Computed values

* tetragonal AgNiMn₂ (P4/mmm, No. 123), (110) slab, 8.1 Å film: GGA-PBE mean distance to the nearest neighbour 2.547 Å, distance between the film's outermost nuclei 6.186 Å, shortest distance between two atoms 2.390 Å
* Hf2ZrSSe5 (Cm), sheet, 2 layers: r2SCAN+D3(BJ) mean distance to the nearest neighbour 2.621 Å, height between the outermost atoms 9.348 Å, mean spacing of the layers 6.181 Å